Simulation summary

crystal	symmetry	method	result
YAg3In2	C2/m	DFT (r2SCAN)	colour CIELAB (L*) 83; colour CIELAB (a*) 1; colour CIELAB (b*) 3; colour CIELAB (C*) 3
La4Sc	I4/mmm	DFT (r2SCAN)	magnetic moment 0.14 μB per atom